Calculated properties

* In5Ga3 in Fmmm: r2SCAN (remark: doubtful: the cell and its end members may not have kept one structure) ΔE_mix vs. I4/mmm In and I4/mmm Ga 40.80 meV atom⁻¹